Computed values

Crystal & Symmetry & Case & Functional & Calculated band gap E_g [eV] & lab value \\
\hline
VSnS4 & - & freestanding sheet & DFT (PBE) & 0.00 & - \\
orthorhombic PbSi3C2Ge2 & Cmm2 & - & DFT (PBE) & 0.00 & - \\
rhombohedral scandium sesquitelluride & R-3m & freestanding sheet, 3-layer-thick film & DFT-LDA & 0.19 & - \\
monoclinic ordered Mg0.25Cd0.75O (010) & Cm & slab thickness = 8.9 Å & r2SCAN meta-GGA & 1.30 & - \\
rhombohedral In2CS (11-20) & R3m & slab thickness = 5.8 Å & PBE0 & 1.66 & - \\
orthorhombic CuZnO2 (110) & Pmma & slab thickness = 3.9 Å & DFT (PBEsol) & 0.00 & - \\
trigonal ordered ZnSe0.5Te0.5 (11-20) & P3m1 & slab thickness = 4.2 Å & PBE+D3(BJ) & 2.65 & bulk ZnSe0.5Te0.5 (alloy, F-43m): band gap = 2.3 eV \\
orthorhombic Li4Ag4S3O & Imm2 & - & revPBE+D3(BJ) & 1.43 & - \\
HfZrO4 & Pmmn & (100) surface, 8.9 Å film & DFT (PBEsol) & 3.07 & - \\
2H-carborundum (11-20) & P6_3mc & H-capped slab of thickness 4.6 Å & PBE0@PBE & 5.42 & bulk SiC (2H, P63mc): band gap = 3.2 eV \\
monoclinic ordered In0.75Ga0.25N (010) & Cm & slab thickness = 8.6 Å & SCAN & 0.78 & - \\
monoclinic CdHgZn2Se2S2 & Pm & - & HSE06@PBE & 1.35 & - \\
ZB gallium monoarsenide (110) & - & slab thickness = 8.2 Å & revPBE+D3 & 1.21 & bulk GaAs (zincblende, F-43m): band gap = 1.4 eV \\
monoclinic Ge2Si (001) & C2/c & H-capped slab of thickness 16.2 Å & DFT (PBEsol) & 0.70 & - \\
monoclinic ordered Al0.5Ga0.5N & Cm & - & GLLB-SC & 4.38 & - \\
triclinic LiAg3C2O6 & P1 & - & HSE06@PBE & 2.30 & - \\